Computed values

compound  case  theory  remark  dissociation energy at 0 K [eV]
splitting of GeO(OH)⁺ in vacuum into neutral GeO and the OH cation  -  ωB97M-V//ωB97X-D3(BJ)  not checked against measurements  5.18
formation of the IrH(CO)3⁻ product ion from gas-phase IrH(CO)4⁻ by CO loss  -  ωB97M-V//ωB97X-D3(BJ)  not checked against measurements  0.27
the gas-phase dissociation C2H3F⁺ → CHF=CH + H⁺  parent molecule: fluoroethylene  ωB97M-V//ωB97X-D3(BJ)  not checked against measurements  8.28
the gas-phase dissociation MoHF2⁻ → MoHF⁻ + F  -  ωB97M-V//ωB97X-D3(BJ)  not checked against measurements  5.48
gas-phase dissociation AlMe2(OiPr)⁻ → AlMe(OiPr) + CH3⁻  -  ωB97M-V//ωB97X-D3(BJ)  not checked against measurements; the ion is at best metastable  3.40
gas-phase dissociation MoCpH(CO)3⁺ → MoH(CO)3⁺ + Cp  -  ωB97M-V//ωB97X-D3(BJ)  not checked against measurements  4.70
gas-phase dissociation W(NtBu)⁻ → W + NtBu⁻  -  ωB97M-V//ωB97X-D3(BJ)  not checked against measurements; a ground state's spin is unsure  5.67
gas-phase dissociation InH2(NHMe)⁺ → InH2⁺ + NHMe  -  ωB97M-V//ωB97X-D3(BJ)  not checked against measurements  1.79
the gas-phase dissociation Bi(OH)⁻ → Bi⁻ + OH  -  ωB97M-V//ωB97X-D3(BJ)  not checked against measurements  2.81
the gas-phase dissociation GeHFCl2⁺ → GeHCl2 + F⁺  -  ωB97M-V//ωB97X-D3(BJ)  not checked against measurements  11.26
the gas-phase dissociation RhOF2⁺ → RhF2 + O⁺  -  ωB97M-V//ωB97X-D3(BJ)  not checked against measurements; a ground state's spin is unsure  5.09
gas-phase dissociation ZnCl2(SMe2)⁺ (in loosely held pieces) → ZnCl2 + Me2S⁺  -  ωB97M-V//ωB97X-D3(BJ)  not checked against measurements  0.36
the gas-phase dissociation ScCl2I⁻ → ScCl2⁻ + I  -  ωB97M-V//ωB97X-D3(BJ)  not checked against measurements  4.06
the gas-phase dissociation CoBr(CO)2⁺ → CoBr(CO) + CO⁺  -  ωB97M-V//ωB97X-D3(BJ)  not checked against measurements  6.63
dissociation of gaseous GaH(OH)2⁻ into GaH(OH) and OH⁻  -  ωB97M-V//ωB97X-D3(BJ)  not checked against measurements  2.95
I⁻ formation from gas-phase GeH2I2⁻ by neutral loss of GeH2I  -  ωB97M-V//ωB97X-D3(BJ)  not checked against measurements  1.28
BiI2⁺ + I dissociation channel of the isolated, rearranged BiI3⁺ ion  -  ωB97M-V//ωB97X-D3(BJ)  not checked against measurements  0.78
gas-phase dissociation Ta(SiMe3)F4⁻ → TaF4 + SiMe3⁻  -  ωB97M-V//ωB97X-D3(BJ)  not checked against measurements  2.90
Mo(C2H4)(CO)⁺ + CO dissociation channel of isolated Mo(C2H4)(CO)2⁺  -  ωB97M-V//ωB97X-D3(BJ)  not checked against measurements; a ground state's spin is unsure  1.21
the gas-phase dissociation Al(EtCp)Me⁺ → AlMe + EtCp⁺  -  ωB97M-V//ωB97X-D3(BJ)  not checked against measurements; a ground state's spin is unsure  5.02
the gas-phase dissociation FeCl2(CO)2⁺ → FeCl2(CO) + CO⁺  -  ωB97M-V//ωB97X-D3(BJ)  not checked against measurements; a ground state's spin is unsure  5.55
splitting of Se(CF3)2⁺ in vacuum into neutral Se(CF3) and the CF3 cation  -  ωB97M-V//ωB97X-D3(BJ)  not checked against measurements  1.51
gas-phase dissociation MoO2(NMe2)⁻ → MoO2⁻ + NMe2  -  ωB97M-V//ωB97X-D3(BJ)  not checked against measurements  3.36
W(CO)4⁺ + N2 dissociation channel of isolated W(CO)4(N2)⁺  -  ωB97M-V//ωB97X-D3(BJ)  not checked against measurements; far from the other functionals  1.09
the gas-phase dissociation Ir(EtCp)(CO)⁺ → Ir(CO) + EtCp⁺  -  ωB97M-V//ωB97X-D3(BJ)  not checked against measurements; a ground state's spin is unsure  4.48
the gas-phase dissociation SnMe3(O2CH)⁻ (rearranged) → SnMe2(O2CH)⁻ + CH3  -  ωB97M-V//ωB97X-D3(BJ)  not checked against measurements  0.74
dissociation of gaseous WCl(NH2)⁻ into WCl and NH2⁻  -  ωB97M-V//ωB97X-D3(BJ)  not checked against measurements  4.90
the gas-phase dissociation CoOBr2⁻ → CoOBr + Br⁻  -  ωB97M-V//ωB97X-D3(BJ)  not checked against measurements; the double hybrid and the other functionals disagree  2.53
F⁻ formation from gas-phase TiF4(NH3)⁻ by neutral loss of TiF3(NH3)  -  ωB97M-V//ωB97X-D3(BJ)  not checked against measurements  3.20
the gas-phase dissociation AuMe(CO)⁻ → Au(CO)⁻ + CH3  -  ωB97M-V//ωB97X-D3(BJ)  not checked against measurements  2.09
gas-phase dissociation SiPhF3⁻ → SiF3 + Ph⁻  -  ωB97M-V//ωB97X-D3(BJ)  not checked against measurements; the ion is at best metastable; a dipole-bound anion wouldn't show in this basis  3.61
Cl⁻ formation from gas-phase IrF2Cl2⁻ by neutral loss of IrF2Cl  -  ωB97M-V//ωB97X-D3(BJ)  not checked against measurements  3.47